DFT results

At the hybrid DFT (HSE06) level, a defect pair of Ge substituting for Al and Ga substituting for Al (GeAl–GaAl) in 2H-aluminum nitride (charge 0, spin 1/2, about Cs symmetry, nucleus: N with 3 Al at 1.86 to 1.89 Å and 1 Ge at 1.99 Å, 1.99 Å from the atom with the most spin) (remark: this charge is never the stable one) shows a ¹⁴N Fermi contact hyperfine constant of 72.0 MHz, an axial part b of the ¹⁴N hyperfine interaction (A∥ = a$_{iso}$ + 2b) of 5.54 MHz, a ¹⁴N nuclear quadrupole coupling constant of 1.42 MHz, a nuclear quadrupole coupling asymmetry η of 0.27, an atomic spin population (Voronoi partitioning) of 0.131 electrons and an integrated s spin density inside the atomic PAW sphere of 0.023 electrons.